First-principles data

| formula | space group | theory | result |
|---|---|---|---|
| InCrZrS3 | Cmcm | DFT-r2SCAN | plasma frequency ω_p 1.23 eV; r.m.s. Fermi speed 2.19 ×10⁵ m/s; ρ_0λ product 79.4 ×10⁻¹⁶ Ω m²; minimum plasma frequency 0.84 eV; maximum plasma energy ħω_p 1.46 eV; electrical resistivity times electron mean free path (ρ·λ) for transport along the best axis 59.1 ×10⁻¹⁶ Ω m² |
| MnIn2Zr2Se6 | C2/m | r²SCAN+rVV10 | cell volume per atom 26.2 Å³ per atom |